| Crystal | Space group | Method | Remark | ΔE_mix vs. P3m1 Al2Se3 and P3m1 Al2S3 [meV per atom] |
|---|---|---|---|---|
| Al4SeS5 | Cm | r²SCAN0 | doubtful: it includes the strain energy of another functional's geometry | 1.138 |